Calculated properties

We ran HSE06 hybrid DFT on Ca3C3Cl2 in C2/m, #12 and found that its calculated smallest direct gap is 2.35 eV.
When CrPdCl6 in C2/m, #12 is calculated with r2SCAN+U+rVV10, the calculated smallest direct gap is 0.56 eV.
We ran HSE06 hybrid DFT on BiCaNa in F-43m, #216 and found that its calculated smallest direct gap is 1.56 eV.
When MnHgCsCl5 in Imma, #74 is calculated with r2SCAN+rVV10, the calculated smallest direct gap is 1.76 eV.